[DFT-PBEsol] NaTl3Br4 (space group Cmmm), +1% [010] uniaxial strain: strain-induced change in total energy = 0.446 meV atom⁻¹, uniaxial normal stress (compression negative) = 0.420 GPa
[DFT (LDA)] Li3N (space group Pm-3m), -1.5% [001] uniaxial strain: strain-induced change in total energy = 1.260 meV atom⁻¹, uniaxial normal stress (compression negative) = -1.929 GPa
[SevenNet-l3i5+D3(BJ) (machine-learned potential)] K2FeGeTe4 (space group I-42m), +1% [001] uniaxial strain: strain-induced change in total energy = 0.329 meV atom⁻¹, uniaxial normal stress (compression negative) = 0.346 GPa
[DFT-PBEsol] Na2PbI4 (space group Cmmm), +2.4% (001) biaxial strain: strain-induced change in total energy = 2.638 meV atom⁻¹, average in-plane stress (tensile positive) = 0.446 GPa
[rVV10] ZrTeS4 (space group P2/m), shear strain of +3.6% between the [100] and [010] directions: strain-induced change in total energy = 0.980 meV atom⁻¹, shearing stress (τ) = 0.358 GPa
[DFT-r2SCAN] NaAlAsH (space group P63mc), +2% [11-20] uniaxial strain: strain-induced change in total energy = 2.121 meV atom⁻¹, uniaxial normal stress (compression negative) = 1.814 GPa
[BEEF-vdW] Mo2STe3 (space group P-3m1), -3% biaxial strain in the (0001) plane, other dimensions held: strain-induced change in total energy = 24.49 meV atom⁻¹, average in-plane stress (tensile positive) = -5.447 GPa
[MEAM (force field)] V5Ni (space group P2/m), biaxially strained by +1.5% in the (001) plane, cell otherwise fixed: strain-induced change in total energy = 7.227 meV atom⁻¹, average in-plane stress (tensile positive) = 5.645 GPa